DFT results

We ran PBE on W2ReO9 [Cmmm] and found that its density of states N(E) averaged over approximately EF ± 0.4 eV is 0.142 states/eV per atom.